Computed values

formula; symmetry; functional; absorption cross section per unit volume of a small sphere in water from 400 to 700 nm [μm²/μm³]; absorption cross section per unit volume of a small sphere in water from 700 to 1350 nm [μm²/μm³]
cubic GaZr₄S₈; F4̄3m; DFT (r2SCAN); 6.6; 21
monoclinic Ta₂IrSi₂; C2/m; DFT (r2SCAN); 11; 4.2
orthorhombic Ca₃CuAu₆Ge₄; Imm2; DFT (r2SCAN); 16; 5.3
AlZr4N2S; P-6m2; DFT (r2SCAN); 16; 5.9
tetragonal Sc₅As₄S; I4/m; DFT (r2SCAN); 12; 5.6
Fe2NiAl; P4/mmm; DFT (r2SCAN); 17; 4.4
tetragonal Ag₂AuZn; I4/mmm; DFT (r2SCAN); 29; 0.93
tetragonal Cu₂ZnGaS₄; I4̄2m; DFT (r2SCAN); 2.4; 20
BaNi2SnSb; P4/nmm; DFT (r2SCAN); 22; 9.1
orthorhombic La₂Pd₅Ga₅; Pmmm; DFT (r2SCAN); 24; 6.0
orthorhombic BaAu₂In₂; Pnma; DFT (r2SCAN); 25; 4.7
orthorhombic Cu₂HgSnTe₂Se₂; Fmm2; r2SCAN+rVV10; 10; 4.8
Ta2NiTe6; C2/m; r2SCAN+rVV10; 12; 4.2
tetragonal SrRuPdSn₂; P4/nmm; DFT (r2SCAN); 26; 5.7
Rh4Zn2GaSn; P4/mmm; DFT (r2SCAN); 16; 6.1
orthorhombic CoPd; Pmma; DFT (r2SCAN); 14; 3.9